Compound & Symmetry & Method & Volume [Å³ per atom] \\
\hline
Ca$_2$RhGa$_3$ & R-3m & DFT-r2SCAN & 19 \\